At the PET-MAD-S 1.6 (machine-learned potential) level, monoclinic Ag3SbTe4 in C2/m, No. 12 shows a volume of 27.2 A^3/atom.
At the EAM (force field) level, Ti6CoCu in I4/mmm shows a volume of 16.1 A^3/atom.